Simulation summary

When a Zn atom (neighbours O at 1.87, 1.92 and 1.98 Å; nearest metal In at 2.68 Å; 2.61 Å from the defect) at an O vacancy holding one H (charge 0; as H on metal; the missing O was bonded to 2 In, 1 Ga and 1 Zn; nearest metals Ga at 1.8 Å, In at 2.0 Å, In at 2.5 Å, Zn at 2.6 Å and In at 3.2 Å) in InGaZnO4 in a low-density amorphous state at 5.53 g/cm³ is calculated with HSE06 on r2SCAN geometries (remark: a learned potential made the glass; this form is never the stable one in HSE06), the local s spin magnetization inside the PAW sphere is 0.020 electrons, the p-orbital spin population in the atom's PAW sphere is 0.043 electrons and the l = 2 spin population in the atom's PAW augmentation sphere is 0.021 electrons.